Calculated properties

- disilicon dinitride oxide (Si2N2O) (space group Cmc2_1), substitutional Al on the Si site (Al(Si)), charge +1, spin 1, about C1 symmetry, nucleus: Si with 1 O at 1.60 Å and 3 N at 1.70 to 1.77 Å, 1.77 Å from the atom with the most spin, mean of 2 alike: PBEsol on HSE06 geometries (remark: the isotropic part lacks core polarization) ²⁹Si isotropic hyperfine coupling constant 7.83 MHz, axial spin-dipolar term b of the ²⁹Si A-tensor (A∥ = a_iso + 2b) -0.15 MHz
- silicon (Si), F–Pt defect pair (F(i)–Pt(Si)), charge 0, spin 1/2, about Cs symmetry, nucleus: Si with 4 Si at 2.36 Å, 5.93 Å from the atom with the most spin, mean of 2 alike: DD-PBE0 on HSE06 geometries (remark: sensitive to the k-mesh; the isotropic part lacks core polarization) ²⁹Si isotropic hyperfine coupling constant -29.0 MHz, axial spin-dipolar term b of the ²⁹Si A-tensor (A∥ = a_iso + 2b) -4.20 MHz
- β-silicon nitride, P–C defect pair (P(Si)–C(N)), charge +1, spin 1/2, on the N site with 3 Si at a mean 1.73 Å, about Cs symmetry, nucleus: Si with 3 N at 1.72 to 1.73 Å and 1 C at 1.84 Å, 1.84 Å from the atom with the most spin, mean of 2 alike: HSE06 (remark: the isotropic part lacks core polarization) ²⁹Si isotropic hyperfine coupling constant 33.5 MHz, axial spin-dipolar term b of the ²⁹Si A-tensor (A∥ = a_iso + 2b) 0.93 MHz
- 4H-silicon carbide (space group P6_3mc), substitutional Cu on the Si site (Cu(Si)), 4H polytype, charge -2, spin 1/2, on the hexagonal site of Si, about Cs symmetry, nucleus: Si with 4 C at 1.82 to 1.90 Å, 3.08 Å from the atom with the most spin, mean of 4 alike: DD-PBE0 on HSE06 geometries (remark: the isotropic part lacks core polarization) ²⁹Si isotropic hyperfine coupling constant 10.7 MHz, axial spin-dipolar term b of the ²⁹Si A-tensor (A∥ = a_iso + 2b) -0.32 MHz
- zinc-blende SiGe (space group F-43m), interstitial Cu, an ordered alloy, charge 0, spin 1/2, about Td symmetry, nucleus: Si with 4 Ge at 2.41 to 2.44 Å and 1 Cu at 2.45 Å, 2.45 Å from the atom with the most spin, mean of 4 alike: DD-PBE0 on HSE06 geometries (remark: probably depends on the cell's size; the isotropic part lacks core polarization) ²⁹Si isotropic hyperfine coupling constant -31.1 MHz, axial spin-dipolar term b of the ²⁹Si A-tensor (A∥ = a_iso + 2b) 0.01 MHz
- α-quartz silica, N–Ge defect pair (N(O)–Ge(Si)), charge +1, spin 1, about C1 symmetry, nucleus: Si with 3 O at 1.58 Å and 1 N at 1.81 Å, 1.81 Å from the atom with the most spin: HSE06 (remark: the isotropic part lacks core polarization) ²⁹Si isotropic hyperfine coupling constant 19.9 MHz, axial spin-dipolar term b of the ²⁹Si A-tensor (A∥ = a_iso + 2b) -0.54 MHz